When the reaction Mo(CO)6 → MoC6O6(NH2)* (in which the surface's Si-N bond parts, with what it took from the surface in brackets) at a full inhibitor layer of hexafluoroacetylacetone (enol) (bound by Hhfac + NH2* → C5HO2F6* + NH3; 1.7 per nm²), less one molecule per cell, on non-crystalline Si3N4 with 4.3 surface NH2 and 4.3 surface NH per square nanometer (supercell area 1.16 nm², p_gas = 10 Pa) is calculated with transition-state theory on r2SCAN+rVV10 (remark: not checked against measurements; its edge-sharing tetrahedra may be unusually reactive; one patch of a glass that a learned potential made; the slab has a lower form; with estimated vibrations), the log10 of the net rate per site in s⁻¹ at 150 °C, ignoring competing reactions is -12.1, the log10 of the net rate per site in s⁻¹ at 250 °C, ignoring competing reactions is -10.2 and the log10 of the net rate per site in s⁻¹ at 350 °C, ignoring competing reactions is -9.1.